At the r2SCAN level, a Zn atom (bonded to 4 O; 3.29 Å from the defect) at an O vacancy holding one H (charge -1; as H on metal; the missing O was bonded to 1 Ga and 3 Zn; nearest metals Zn at 1.7 Å, Ga at 2.1 Å, Zn at 2.5 Å, Zn at 2.8 Å and In at 2.8 Å) in amorphous indium gallium zinc oxide with an atomic ratio of In:Ga:Zn = 2:1:2 (remark: not checked against measurements; a learned potential made the glass; it may ionize in a larger cell; metals trap two of the electrons, and in HSE06 such forms are almost never as stable as charge +1; without the cell's charged background, about 0.2 eV higher per unit of positive charge; with the core hole its sign may differ) shows an initial-state contribution to the Zn 1s binding energy shift from the average over Zn atoms in the defect-free film of -0.51 eV and an initial-state contribution to the Zn 1s binding energy shift, referenced to the same atom with no defect present of -0.36 eV.

At the RPBE//rev-vdW-DF2 level, the surface reaction SiH3CH3_ads → SiH2CH3_ads + H_ads on tetragonal MoSi2(110) terminated by both Mo and Si atoms (remark: an earlier saddle may be higher) shows an ETS − EIS, with the adsorbed reactant as initial state of 0.02 eV and a transition-state energy referenced to the vapor-phase reactant of -0.51 eV.

According to transition-state theory with Eckart tunneling on r²SCAN-D4//ωB97X-D3(BJ), ReF6 + CH3CH(CH3)OH → Re(CH3CH(CH3)O)F5 + HF (protonolysis, gas phase) (remark: the same calculation in ωB97M-V missed its lab check on rates; strong spin-orbit coupling is left out) has a log₁₀ of the second-order rate constant (cm³ molecule⁻¹ s⁻¹) in the infinite-pressure limit at 100 °C of -18.5, a log₁₀ of the second-order rate constant (cm³ molecule⁻¹ s⁻¹) in the infinite-pressure limit at 200 °C of -17.9, a log₁₀ of the second-order rate constant (cm³ molecule⁻¹ s⁻¹) in the infinite-pressure limit at 300 °C of -17.5 and a log₁₀ of the second-order rate constant (cm³ molecule⁻¹ s⁻¹) in the infinite-pressure limit at 400 °C of -17.2.

According to LDA on r²SCAN+rVV10 geometries, the 180° DW on (100) in o-Hf0.5Zr0.5O2 (Pca21) (with the tetragonal pattern reversed and the polar layers in register, cations ordered in planes that alternate along c, at -1% biaxial strain across the polar axis) (remark: not checked against measurements; the cell's two walls differ; the functionals may have ended in unlike forms of the wall) has a domain wall energy per unit area of 222.4 mJ/m².

According to rev-vdW-DF2, the reaction Ru(C6H6)(tmm)* → Ru(CH2C(CH)CH2)(C6H6)* + H* on Ru(0001) precovered with 10.1 O per nm² (1.59 nm² cell, tmm: trimethylenemethane) (remark: this method missed its lab check on clean surfaces' barriers) has an ETS − EIS, with the adsorbed reactant as initial state of 1.09 eV and an ETS(covered) − ETS(clean), both relative to the gas phase of 1.15 eV.

According to HSE06 ΔSCF on r²SCAN geometries, an O atom (of a hydroxyl; neighbours In at 2.01 Å (which has 5 O), In at 2.16 Å (6 O), In at 2.49 Å (5 O); H at 1.043 Å; 1.04 Å from the defect) at interstitial H (charge +1; as a hydroxyl; nearest metals In at 2.5 Å, In at 2.6 Å, In at 2.6 Å, In at 2.7 Å and In at 3.2 Å) in amorphous In-Ga-Zn oxide (In:Ga:Zn = 10:1:1) (remark: a learned potential made the glass; without the cell's charged background, about 0.2 eV higher per unit of positive charge) has a core-electron binding energy shift ΔCEBE of O 1s from the O mean in the defect-free film of 1.30 eV.

At the r²SCAN+rVV10 level, the reaction Al-N + HCl → Al-Cl + H-N of one molecule with one Al-N bond in Al3O3N in the amorphous state (for cleavage of one typical Al–N bond of length 1.97 Å, Al center bound to 3 O and 2 N, departing N bound to 4 Al, angles at N of 88°, 98° and 124° to the bond) (remark: this method missed its lab check on reaction energies; a learned potential made the glass; other bonds change too; the search is unsure in glasses with a metal; the molecule falls apart with no barrier) shows an energy of reaction from the separated gas molecule and glass, negative when energetically favored of 1.99 eV.

According to r²SCAN+rVV10, a freestanding HfO2 membrane with (101) faces and 6 cation layers, derived from the tetragonal P42/nmc polymorph (indexed with a = 3.6 Å, b = 3.6 Å, c = 5.2 Å, no adsorbates, Sc-doped in the second cation layer, 2 Sc on Hf sites and 1 O vacancy per 45 Å² cell) (remark: not checked against measurements; the doped film is only metastable) has a mean bond-vector displacement upon doping in cation plane 1 from the face nearest the dopants of 0.50 Å, a mean bond-vector displacement upon doping in cation plane 2 from the face nearest the dopants of 0.30 Å, a mean bond-vector displacement upon doping in cation plane 3 from the face nearest the dopants of 0.10 Å, a mean bond-vector displacement upon doping in cation plane 4 from the face nearest the dopants of 0.03 Å, a mean bond-vector displacement upon doping in cation plane 5 from the face nearest the dopants of 0.01 Å and a mean bond-vector displacement upon doping in cation plane 6 from the face nearest the dopants of 0.00 Å.

According to r2SCAN, germanium replacing silicon at the Shockley partial of 90° character in silicon (space group No. 227) (Burgers vector 1/6⟨112⟩, line along ⟨110⟩, glide plane (111), core structure: glide set, with the single-period reconstruction, one defect per 15.4 Å of line) (remark: this method missed its lab check) has a defect–dislocation binding energy for q = 0, positive for attraction of 0.09 eV.

According to optB88-vdW on rev-vdW-DF2 geometries, an ordered monolayer of the alcohol C8H18O (R-OH → RO* + H*, R = octyl, H* on a surface anion) on uncoated hexagonal La2O3 (0001) (Γ = 2.99 molecules nm⁻², 2/cell) (remark: this kind of calculation missed its lab check; such changes were mostly too negative; includes a rearrangement of the surface) has a Φ_coated − Φ_uncoated (step in E_vac at zero band bending) of -1.12 eV.

According to HSE06, Y on Hf's site in HfZrO4 (space group Pc) (polar orthorhombic phase, Hf and Zr in alternate (001) planes, charge 0, spin 1/2, about C1 symmetry, nucleus: Zr with 7 O at 2.03 to 2.29 Å, 2.29 Å from the atom with the most spin) (remark: a lower, rearranged state exists; the defect's images may have set the spin's place; the isotropic part lacks core polarization) has a ⁹¹Zr dipolar hyperfine term T (A∥ = a_iso + 2T) of -0.58 MHz.

At the PBEsol level, the band of the Si-O stretch of O bonded to Si and Ta (mixed with the motion of the slab's own bonds; one mode per cell) at the reacting site before the step Ta-O-H* + HfCl4 → Ta-O-HfCl3* + HCl (earlier: TaCl5 binds at O-H and loses Cl as HCl, then H2O replaces the grafted group's Cl with OH, releasing HCl (four times)) on OH-terminated α-cristobalite SiO2(101) with 4.9 single Si-OH groups per nm² (1.6 nm² surface cell) (remark: such values missed their lab check in r2SCAN+rVV10) shows a band position (harmonic approximation) of 1019 cm⁻¹.

According to transition-state theory on PBEsol with r²SCAN+rVV10's prefactor, a single Cu adatom on monolayer h-BN under 3% of biaxial tension (remark: the same calculation in r2SCAN+rVV10 missed its lab check on barriers) has a rate constant k_hop(25 °C) per path, easiest direction of 1.1e+10 s⁻¹ and a rate constant k_hop(100 °C) per path, easiest direction of 3e+10 s⁻¹.

At the RPBE on rescaled r²SCAN geometries level, a single Br atom inserted into amorphous Ti42Si8N50 (average over simulation cells, zero-point energy not included) (remark: not checked against measurements; the glass itself settled at a site, which makes this unsure; a most stable site has a host atom moved to another place, and a lower one may have been missed; a cell of the glass isn't fully settled; a site's energy may be too low, if the glass itself settled; a learned potential made the glass) shows a ΔE_sol per atom from Br2(g) at the lowest-energy site of -0.57 eV.

At the HSE06 level, a substitutional Ag impurity at the Si site (Ag(Si)) in beta-silicon nitride (space group No. 176) (charge 0, spin 3/2, about Cs symmetry, nucleus: Si with 4 N at 1.67 to 1.75 Å, 3.61 Å from the atom with the most spin, mean of 2 alike) (remark: the isotropic part lacks core polarization) shows an isotropic hyperfine constant a(²⁹Si) of 3.78 MHz and an anisotropic HF interaction constant b for ²⁹Si (defined by A∥ = a + 2b) of 0.22 MHz.

According to r2SCAN, an O atom (bonded to 2 Ga and 1 Zn; 3.90 Å from the defect) at interstitial H (charge -1; as a hydroxyl; nearest metals Ga at 2.5 Å, Zn at 2.6 Å, Ga at 2.7 Å, Zn at 2.8 Å and Ga at 3.0 Å) in amorphous gallium-zinc oxide (5:1 Ga:Zn) (remark: such values missed their lab check; a learned potential made the glass; metals trap two of the electrons) has a ¹⁷O NMR quadrupolar coupling parameter C_Q of 5.82 MHz and an asymmetry parameter η of the electric field gradient tensor of 0.26.

According to rev-vdW-DF2, an ordered monolayer of the phosphonic acid C12H24F3O3P (R-PO(OH)2 → RPO3H* + ½ H2, R = 12,12,12-trifluorododecyl) on clean Ta(110) single-crystal surface (Γ = 3.26 molecules nm⁻², 1/cell) (remark: this kind of calculation missed its lab check; such changes were mostly too negative) has a Φ_coated − Φ_uncoated of -1.84 eV.

At the r²SCAN+rVV10 level, InMe3 adsorbed on GaN(10-10), with one NH2 on each top Ga and one H on each top N (associative (non-dissociative) adsorption at 1.01 nm⁻²) shows a net QTAIM charge of the adsorbate of -0.09 e and an E_vac(after adsorption) − E_vac(before adsorption) of 0.78 eV.

At the ωB97M-V/SMD//B3LYP-D4 level, the intermediate species in Si–O bond rupture through attack of HF2⁻ on Si(OH)2F-OSi(OH)3 (a molecular model of SiO2) in aqueous medium (4 further explicit waters, etchant at 1 mol/L, associative path; at this point: adduct) shows a Wiberg bond index of the Si–O bond to the leaving group of 0.66, an IAO net charge q(Si) of the central atom of 1.96 e and a leaving-oxygen IAO charge of -1.03 e.

At the PBEsol ΔSCF on HSE06 geometries level, an N atom (bonded to 4 Ga at 1.86 to 1.99 Å; 3.1 Å from the defect's centre; 1.4 Å into the GaN from the interface at the Ga face (0001) of GaN) at an N vacancy (charge +3; 3.9 Å into the GaN from the interface at the Ga face (0001) of GaN) in a stack of SiO2/GaN structure with polar interfaces (remark: atoms' shifts narrowly missed their lab check; one small model of the interface; an unsure alignment) shows a N 1s binding energy minus its average over interior sites of the GaN without the defect of 1.20 eV, an initial-state component of the N 1s binding-energy shift, referenced to the average peak position inside the pristine GaN of 1.31 eV and a screening part of ΔBE(N 1s) vs. avg. BE inside defect-free GaN of -0.11 eV.

At the rev-vdW-DF2//r²SCAN+rVV10 level, the reaction Sn* + NMe3(g) → Sn(NMe3)* at a top Sn atom (originally bonded to 5 O and 1 F) on rutile SnO2(110) fluorinated to a coverage of 9.3 F atoms/nm² (1.29 nm² supercell) (remark: not checked against measurements; a state may be metastable; sensitive to the slab's thickness) shows a ΔE_uptake of the ligand of -0.27 eV.

At the DD-PBE0 on HSE06 geometries level, a defect pair of a substitutional N impurity at the O site and a substitutional Ge impurity at the Zr site (N(O)–Ge(Zr)) in monoclinic zirconia (space group No. 14) (charge 0, spin 1/2, on the O site with 3 Zr at a mean 2.09 Å, about C1 symmetry, nucleus: Ge with 5 O at 1.86 to 2.07 Å and 1 N at 1.93 Å, part of the defect, 1.93 Å from the atom with the most spin) (remark: this charge is never the stable one) shows an e²qQ/h of ⁷³Ge of 15.1 MHz and a local spin population from Voronoi analysis of -0.006 electrons.

According to PBEsol, an uncharged 180° domain wall in a CuInP2S6-type monolayer of CuAlP2S6 (started between two rows of mobile ions, two walls per 2 cells) (remark: not checked against measurements; the wall may be at a saddle, and functionals differ widely) has a wall line energy γDW (negative values indicate a preference for stripes) of -14.39 meV/Å and a peak polar displacement between the walls normalised to that of the uniformly polarised layer of 1.06.

According to PBEsol on HSE06 geometries, a defect pair of a substitutional Zr impurity at the Al site and a substitutional Y impurity at the Al site (Zr(Al)–Y(Al)) in α-alumina (charge -1, spin 1, about C1 symmetry, nucleus: Al with 6 O at 1.74 to 2.04 Å, 3.31 Å from the atom with the most spin) (remark: the isotropic part lacks core polarization) has an isotropic component of the aluminum-27 hyperfine interaction of 16.0 MHz and a ²⁷Al dipolar hyperfine coupling b (A∥ = a_iso + 2b) of 0.77 MHz.